Nickel substituting for titanium (Ni_Ti) in rutile titania (charge +2, spin 1, about Cs symmetry, nucleus: O with 1 Ni at 1.86 Å and 2 Ti at 2.20 to 2.22 Å, with the most spin, mean of 2 alike) was studied in DFT-HSE06 (remark: a lower, rearranged state exists; the ground state is unsure), where its spin-up minus spin-down p occupation in the atom's PAW sphere equals 0.739 electrons.